First-principles data

orthorhombic Be2SeS [Imma] by PET-OMAD-S+D3(BJ) (machine-learned potential) → formation energy -0.8 eV per atom
NaInSeTe [R3m] by PET-OMat-S (machine-learned potential) → bulk modulus 20 GPa
cubic RuW3 [Pm-3n] by MACE-MPA-0 (machine-learned potential) → volume 15 Å³ per atom
trigonal Al6As5Sb [P3m1] by hybrid DFT (HSE06) → computed smallest direct gap 1.349 eV